Relaxed structures from a DFT study of Ge on Si's site at the Si core of the 90° Shockley partial in SiC (F-43m)

They can include metastable forms and reference structures, such as a clean host or a free molecule. Learned potentials proposed many of the starting structures, and made any amorphous part.

The defect in the dipole's cell (C288GeSi287, charge +3, net moment 1 μB), relaxed in r2SCAN:
576
Lattice="15.0888 -15.1411 0.0158 16.9147 15.1411 -0.0209 0 0 12.3218" pbc="T T T"
C 15.713 -12.927 0.013
Si 17.453 -12.278 0.016
C 12.055 -10.42 0.012
C 17.395 -10.395 0.01
Si 13.835 -9.783 0.011
C 8.443 -7.889 0.018
C 13.823 -7.886 0.007
Si 10.241 -7.258 0.006
Si 15.606 -7.257 0.005
C 20.926 -5.375 0.004
Si 22.7 -4.779 0.02
Si 6.607 -4.707 0.013
C 22.753 -2.898 0.021
C 27.849 -2.917 0.006
C 6.549 -2.796 0.009
Si 2.882 -2.199 0.015
C 2.633 -0.308 0.035
Si 0.813 0.323 0.005
Si 6.033 0.402 0.024
C 27.27 2.155 0.006
Si 29.044 2.825 -0.005
C 18.149 4.734 -0.003
C 23.547 4.679 0.028
C 12.847 4.756 -0.002
Si 25.351 5.321 0.005
Si 14.627 5.379 -0.003
Si 19.95 5.354 0.003
C 9.34 7.246 -0.004
C 14.631 7.251 0.003
C 19.967 7.254 0.002
Si 11.105 7.86 0.017
Si 16.401 7.888 -0.002
Si 21.758 7.882 0.008
C 11.083 9.717 0.045
C 16.366 9.774 -0.005
C 21.738 9.791 -0.002
Si 12.83 10.358 0.004
Si 18.131 10.407 -0.007
C 18.041 12.299 -0.013
Si 14.475 12.907 -0.017
Si 23.544 2.752 0.064
Si 24.525 -2.321 0.169
C 25.058 -0.5 0.605
C 26.593 -0.494 1.316
Ge 8.523 0.516 1.429
C 13.056 -12.938 1.548
C 20.029 -10.358 1.536
Si 16.502 -9.769 1.55
C 11.13 -7.894 1.549
C 16.491 -7.883 1.545
C 21.774 -7.871 1.539
Si 12.929 -7.264 1.548
Si 23.545 -7.282 1.548
Si 18.258 -7.245 1.544
C 12.965 -5.357 1.545
C 18.291 -5.366 1.54
Si 9.364 -4.695 1.518
Si 14.772 -4.738 1.542
Si 20.066 -4.747 1.543
C 20.147 -2.866 1.535
C 9.403 -2.753 1.47
C 14.873 -2.839 1.539
Si 11.296 -2.196 1.512
Si 16.696 -2.208 1.533
C 22.168 -0.381 1.485
C 11.603 -0.292 1.532
C 16.924 -0.319 1.517
Si 18.761 0.313 1.492
Si 30.178 0.31 1.513
Si 13.483 0.355 1.53
C 3.264 2.233 1.539
C 13.622 2.226 1.531
C 18.953 2.2 1.523
C 8.417 2.392 1.503
Si 20.794 2.804 1.53
Si 4.97 2.925 1.529
Si 15.425 2.859 1.532
Si 10.196 2.952 1.547
C 15.486 4.738 1.537
C 20.843 4.708 1.541
C 26.243 4.661 1.54
C 10.212 4.787 1.535
Si 6.687 5.424 1.514
Si 11.985 5.388 1.544
Si 17.275 5.371 1.537
C 17.289 7.26 1.539
Si 13.749 7.876 1.545
Si 19.073 7.89 1.54
C 13.716 9.749 1.547
C 19.047 9.788 1.536
Si 15.466 10.396 1.536
Si 20.825 10.425 1.537
C 15.378 12.28 1.524
Si 17.115 12.929 1.526
C 16.901 14.82 1.522
Si 14.813 -12.296 1.553
C 14.739 -10.408 1.551
Si 11.131 -9.814 1.553
Si 7.543 -7.248 1.56
C 23.543 -5.441 1.556
C 7.55 -5.308 1.55
Si 25.294 -4.833 1.623
C 3.841 -2.81 1.559
Si 21.925 -2.269 1.55
Si 26.968 -2.329 1.554
Si 5.622 -2.157 1.571
C 5.363 -0.255 1.61
Si 3.473 0.353 1.566
Si 26.269 2.721 1.552
Si 22.653 5.321 1.567
C 11.986 7.242 1.553
C 22.666 7.247 1.55
C 25.265 -2.993 1.714
C 24.383 2.105 1.655
Si 23.92 0.232 1.867
C 9.126 -0.331 3.05
C 29.285 -0.338 3.012
Si 21.339 0.27 3.015
Si 27.404 0.263 2.963
C 15.719 -12.927 3.093
Si 17.459 -12.28 3.098
C 12.052 -10.427 3.09
C 17.395 -10.4 3.09
Si 13.832 -9.787 3.089
Si 19.142 -9.748 3.087
C 8.442 -7.892 3.098
C 13.823 -7.89 3.086
C 19.13 -7.882 3.084
Si 10.236 -7.25 3.087
Si 15.606 -7.259 3.084
Si 20.891 -7.262 3.082
C 15.644 -5.367 3.08
C 20.902 -5.41 3.083
C 10.257 -5.316 3.077
Si 22.67 -4.839 3.09
Si 6.652 -4.662 3.098
Si 12.078 -4.72 3.081
Si 17.431 -4.735 3.08
C 22.676 -3.016 3.086
C 27.853 -2.903 3.101
C 12.15 -2.804 3.078
C 17.531 -2.847 3.074
C 6.657 -2.677 3.1
Si 2.877 -2.201 3.093
Si 8.591 -2.166 3.062
Si 14.014 -2.207 3.076
Si 19.325 -2.222 3.072
C 2.649 -0.306 3.095
C 14.244 -0.314 3.079
C 19.539 -0.334 3.05
Si 0.828 0.325 3.076
Si 16.096 0.329 3.065
Si 10.863 0.364 3.11
C 11.005 2.236 3.068
C 16.269 2.212 3.068
C 21.654 2.156 3.093
C 27.245 2.16 3.065
C 5.818 2.363 3.082
Si 18.085 2.843 3.067
Si 29.033 2.814 3.062
Si 12.788 2.869 3.078
Si 7.549 3.004 3.064
C 12.84 4.737 3.08
C 18.153 4.735 3.074
C 23.544 4.677 3.128
C 7.571 4.831 3.057
Si 25.351 5.317 3.087
Si 9.338 5.416 3.075
Si 14.619 5.37 3.079
Si 19.956 5.356 3.08
C 14.628 7.246 3.083
C 9.339 7.258 3.08
C 19.976 7.263 3.079
Si 11.109 7.856 3.1
Si 16.398 7.885 3.079
Si 21.771 7.896 3.086
C 11.093 9.702 3.127
C 16.364 9.771 3.076
C 21.766 9.825 3.078
Si 12.83 10.361 3.093
Si 18.129 10.406 3.074
C 18.038 12.297 3.066
Si 14.47 12.916 3.056
Si 6.005 0.524 3.207
Si 23.533 2.753 3.185
Si 24.358 -2.345 3.265
C 23.843 -0.513 3.73
Si 8.115 0.53 4.327
C 22.302 -0.5 4.401
C 26.737 -0.382 4.547
C 13.042 -12.941 4.624
Si 14.807 -12.301 4.631
C 14.735 -10.412 4.63
C 20.027 -10.354 4.638
Si 11.149 -9.791 4.631
Si 16.499 -9.772 4.63
C 11.141 -7.881 4.626
C 16.488 -7.887 4.626
C 21.775 -7.866 4.626
Si 12.934 -7.258 4.624
Si 23.546 -7.272 4.637
Si 7.543 -7.249 4.639
Si 18.255 -7.249 4.623
C 12.969 -5.354 4.617
C 18.286 -5.373 4.621
C 23.545 -5.424 4.642
C 7.552 -5.311 4.637
Si 20.06 -4.761 4.621
Si 9.367 -4.698 4.634
Si 14.774 -4.736 4.618
C 20.133 -2.889 4.616
C 3.822 -2.828 4.628
C 9.41 -2.763 4.642
C 14.875 -2.84 4.611
Si 21.907 -2.326 4.608
Si 26.963 -2.272 4.631
Si 5.589 -2.162 4.636
Si 11.296 -2.183 4.646
Si 16.695 -2.207 4.611
C 16.915 -0.318 4.604
Si 13.452 0.345 4.636
Si 18.736 0.318 4.593
Si 30.156 0.308 4.572
C 3.257 2.232 4.629
C 13.626 2.221 4.614
C 18.939 2.205 4.611
C 8.428 2.334 4.57
Si 20.774 2.819 4.617
Si 26.34 2.801 4.637
Si 4.965 2.927 4.633
Si 10.183 2.925 4.599
Si 15.425 2.854 4.612
C 15.488 4.736 4.617
C 20.835 4.718 4.625
C 26.279 4.706 4.623
C 10.211 4.774 4.608
Si 22.646 5.334 4.649
Si 6.687 5.427 4.608
Si 11.982 5.383 4.622
Si 17.276 5.368 4.616
C 11.986 7.239 4.636
C 17.289 7.256 4.618
C 22.663 7.254 4.631
Si 13.749 7.873 4.625
Si 19.072 7.885 4.62
C 13.719 9.743 4.626
C 19.042 9.781 4.614
Si 15.466 10.398 4.615
Si 20.819 10.416 4.617
C 15.377 12.286 4.602
Si 17.116 12.93 4.604
C 16.901 14.823 4.587
Si 25.303 -4.821 4.682
C 25.28 -2.972 4.738
C 5.214 -0.282 4.692
C 11.587 -0.283 4.676
Si 3.43 0.346 4.653
C 24.557 2.139 4.74
Si 24.99 0.258 4.953
C 7.882 -0.287 6.019
Si 21.512 0.261 6.043
Si 8.338 -2.173 6.118
Si 19.336 -2.218 6.147
C 19.624 -0.336 6.094
C 29.368 -0.341 6.128
Si 16.095 0.326 6.143
Si 27.57 0.261 6.082
C 21.686 2.157 6.134
Si 7.574 2.959 6.12
C 7.575 4.801 6.137
Si 9.339 5.403 6.149
C 18.041 12.299 6.148
Si 14.475 12.907 6.144
C 15.712 -12.927 6.174
Si 17.452 -12.279 6.179
C 12.055 -10.42 6.173
C 17.394 -10.395 6.172
Si 13.835 -9.783 6.171
Si 19.139 -9.732 6.169
C 8.443 -7.89 6.18
C 13.823 -7.886 6.166
C 19.135 -7.863 6.165
Si 10.242 -7.259 6.168
Si 15.606 -7.256 6.165
Si 20.901 -7.24 6.165
C 15.643 -5.363 6.161
C 20.926 -5.373 6.166
C 10.274 -5.342 6.158
Si 22.7 -4.779 6.181
Si 6.604 -4.708 6.176
Si 12.091 -4.733 6.16
Si 17.431 -4.733 6.159
C 22.753 -2.897 6.182
C 27.85 -2.916 6.167
C 6.54 -2.802 6.173
C 12.191 -2.832 6.155
C 17.533 -2.843 6.153
Si 2.882 -2.2 6.176
Si 14.033 -2.208 6.155
C 2.638 -0.309 6.195
C 14.283 -0.317 6.151
Si 0.815 0.323 6.166
Si 6.044 0.387 6.209
Si 10.971 0.508 6.236
C 16.269 2.211 6.152
C 27.27 2.154 6.166
C 5.872 2.266 6.158
C 11.045 2.335 6.15
Si 18.08 2.846 6.15
Si 23.544 2.752 6.225
Si 29.044 2.824 6.156
Si 12.824 2.906 6.154
C 18.149 4.734 6.158
C 23.547 4.678 6.189
C 12.857 4.762 6.161
Si 25.351 5.32 6.166
Si 14.63 5.382 6.159
Si 19.95 5.354 6.164
C 9.339 7.247 6.157
C 14.634 7.255 6.164
C 19.967 7.253 6.162
Si 11.105 7.861 6.178
Si 16.402 7.889 6.159
Si 21.757 7.881 6.169
C 11.083 9.717 6.206
C 16.367 9.775 6.156
C 21.736 9.789 6.16
Si 12.831 10.359 6.165
Si 18.131 10.408 6.155
Si 24.525 -2.321 6.33
C 25.058 -0.5 6.766
Si 8.739 0.529 7.428
C 26.593 -0.494 7.477
C 9.413 -2.746 7.625
C 22.168 -0.38 7.646
C 8.438 2.326 7.648
C 13.056 -12.938 7.709
Si 14.813 -12.296 7.714
C 14.739 -10.408 7.712
C 20.028 -10.36 7.697
Si 11.131 -9.815 7.714
Si 16.501 -9.769 7.711
C 11.132 -7.896 7.71
C 16.49 -7.883 7.706
C 21.773 -7.872 7.7
Si 12.93 -7.266 7.708
Si 23.544 -7.282 7.71
Si 7.544 -7.246 7.721
Si 18.257 -7.244 7.705
C 12.968 -5.36 7.704
C 18.29 -5.364 7.701
C 23.543 -5.441 7.718
C 7.552 -5.305 7.711
Si 9.368 -4.689 7.676
Si 14.773 -4.738 7.702
Si 20.065 -4.746 7.704
C 20.146 -2.864 7.696
C 3.836 -2.814 7.721
C 14.877 -2.84 7.698
Si 21.924 -2.269 7.711
Si 26.968 -2.329 7.715
Si 5.615 -2.155 7.735
Si 11.322 -2.183 7.675
Si 16.698 -2.207 7.692
C 11.703 -0.301 7.715
C 16.931 -0.318 7.675
Si 3.477 0.35 7.732
Si 13.497 0.343 7.691
Si 18.763 0.314 7.652
Si 30.179 0.31 7.674
C 3.261 2.231 7.701
C 13.635 2.222 7.692
C 18.954 2.2 7.684
Si 26.269 2.721 7.713
Si 20.795 2.804 7.691
Si 4.97 2.919 7.689
Si 15.428 2.858 7.693
Si 10.196 2.958 7.692
C 15.49 4.738 7.698
C 20.844 4.709 7.702
C 26.244 4.66 7.701
C 10.214 4.795 7.697
Si 22.654 5.322 7.728
Si 6.687 5.421 7.674
Si 11.987 5.39 7.702
Si 17.276 5.372 7.698
C 11.987 7.244 7.715
C 22.667 7.249 7.711
C 17.29 7.26 7.7
Si 13.749 7.878 7.705
Si 19.073 7.89 7.701
C 13.716 9.75 7.708
C 19.046 9.787 7.698
Si 15.466 10.396 7.697
Si 20.824 10.425 7.699
C 15.378 12.281 7.685
Si 17.116 12.929 7.687
C 16.903 14.82 7.683
Si 25.293 -4.833 7.784
C 5.351 -0.259 7.786
C 24.383 2.105 7.816
C 25.265 -2.993 7.875
Si 23.92 0.232 8.028
C 9.11 -0.284 9.089
Si 27.404 0.262 9.124
Si 19.141 -9.749 9.245
C 13.823 -7.89 9.247
C 19.13 -7.882 9.244
Si 15.606 -7.258 9.246
Si 20.891 -7.262 9.241
Si 10.237 -7.25 9.247
C 15.644 -5.366 9.242
C 20.902 -5.41 9.244
C 10.26 -5.316 9.234
Si 12.083 -4.725 9.24
Si 17.431 -4.734 9.241
C 22.675 -3.016 9.247
C 12.163 -2.815 9.239
C 17.531 -2.846 9.236
Si 14.025 -2.208 9.237
Si 19.325 -2.221 9.234
Si 8.595 -2.132 9.196
C 14.282 -0.316 9.238
C 19.54 -0.333 9.212
C 29.286 -0.338 9.173
Si 0.828 0.324 9.238
Si 16.111 0.328 9.227
Si 21.34 0.27 9.176
Si 10.871 0.361 9.228
C 11.011 2.239 9.219
C 16.275 2.212 9.231
C 27.245 2.16 9.226
C 5.821 2.355 9.237
Si 18.088 2.844 9.228
Si 29.033 2.814 9.223
Si 12.791 2.869 9.227
Si 7.559 2.978 9.194
C 12.842 4.738 9.239
C 18.155 4.736 9.236
C 7.575 4.816 9.209
Si 25.352 5.317 9.248
Si 9.337 5.415 9.232
Si 14.62 5.371 9.237
Si 19.957 5.357 9.241
C 14.629 7.246 9.243
C 9.338 7.258 9.242
C 19.977 7.264 9.24
Si 16.399 7.885 9.24
Si 21.772 7.898 9.247
C 16.364 9.771 9.237
C 21.767 9.827 9.239
Si 18.128 10.406 9.235
C 18.036 12.296 9.228
Si 14.47 12.916 9.217
C 15.719 -12.927 9.254
Si 17.459 -12.281 9.258
C 12.052 -10.427 9.252
C 17.395 -10.4 9.251
Si 13.832 -9.787 9.25
C 8.442 -7.891 9.259
Si 22.669 -4.839 9.25
Si 6.655 -4.656 9.257
C 27.853 -2.903 9.262
C 6.658 -2.673 9.257
Si 2.875 -2.202 9.254
C 2.646 -0.307 9.26
C 21.654 2.156 9.254
Si 23.533 2.753 9.346
C 23.544 4.678 9.289
Si 11.108 7.856 9.26
C 11.093 9.702 9.288
Si 12.83 10.362 9.254
Si 24.358 -2.345 9.426
Si 6.014 0.512 9.374
C 23.843 -0.513 9.891
Si 8.125 0.541 10.412
C 22.302 -0.5 10.562
C 26.737 -0.382 10.708
Si 30.155 0.307 10.733
C 8.428 2.338 10.721
Si 10.176 2.924 10.736
C 16.899 14.822 10.749
C 13.041 -12.941 10.785
Si 14.807 -12.301 10.792
C 14.735 -10.411 10.792
C 20.028 -10.355 10.795
Si 11.149 -9.791 10.792
Si 16.499 -9.772 10.791
C 11.141 -7.881 10.786
C 16.487 -7.887 10.787
C 21.776 -7.869 10.783
Si 12.935 -7.259 10.786
Si 23.545 -7.273 10.797
Si 7.544 -7.247 10.8
Si 18.255 -7.249 10.784
C 12.97 -5.356 10.78
C 18.285 -5.372 10.782
C 23.545 -5.424 10.804
C 7.554 -5.308 10.796
Si 20.059 -4.761 10.782
Si 25.303 -4.821 10.843
Si 9.368 -4.693 10.785
Si 14.775 -4.737 10.781
C 20.133 -2.889 10.778
C 3.823 -2.829 10.789
C 9.415 -2.753 10.782
C 14.877 -2.84 10.777
Si 21.907 -2.326 10.769
Si 26.963 -2.272 10.792
Si 5.591 -2.162 10.794
Si 11.302 -2.197 10.793
Si 16.697 -2.207 10.775
C 11.603 -0.298 10.792
C 16.92 -0.318 10.772
Si 3.429 0.344 10.817
Si 13.486 0.347 10.774
Si 18.739 0.318 10.757
C 3.259 2.231 10.789
C 13.625 2.222 10.773
C 18.941 2.206 10.773
Si 20.775 2.819 10.779
Si 26.34 2.801 10.798
Si 4.967 2.927 10.783
Si 15.428 2.856 10.77
C 15.487 4.736 10.777
C 20.836 4.719 10.786
C 26.279 4.706 10.784
C 10.211 4.772 10.767
Si 22.647 5.335 10.81
Si 6.689 5.423 10.758
Si 11.98 5.382 10.777
Si 17.276 5.369 10.777
C 11.986 7.238 10.796
C 17.289 7.256 10.779
C 22.664 7.255 10.792
Si 13.749 7.872 10.784
Si 19.072 7.886 10.78
C 13.719 9.742 10.787
C 19.043 9.781 10.775
Si 15.466 10.397 10.776
Si 20.82 10.417 10.777
C 15.376 12.286 10.764
Si 17.115 12.93 10.765
C 25.28 -2.973 10.899
C 5.212 -0.285 10.854
C 24.557 2.139 10.901
Si 24.99 0.258 11.113
C 7.978 -0.301 12.136
Si 21.513 0.261 12.205
Si 27.57 0.261 12.243
Si 19.14 -9.732 12.327
C 19.136 -7.864 12.325
Si 20.902 -7.242 12.323
C 15.643 -5.364 12.323
C 10.271 -5.338 12.317
Si 12.09 -4.735 12.321
Si 17.432 -4.733 12.321
C 12.185 -2.829 12.317
C 17.533 -2.843 12.316
Si 8.357 -2.187 12.268
Si 14.03 -2.212 12.317
Si 19.336 -2.219 12.309
C 14.27 -0.316 12.315
C 19.625 -0.337 12.258
C 29.367 -0.341 12.289
Si 16.095 0.326 12.308
Si 11.101 0.511 12.315
C 16.266 2.212 12.314
C 21.686 2.157 12.296
C 5.873 2.271 12.315
C 11.014 2.309 12.306
Si 18.08 2.846 12.312
Si 12.823 2.904 12.311
Si 7.57 2.974 12.261
C 7.574 4.809 12.293
Si 9.34 5.402 12.306
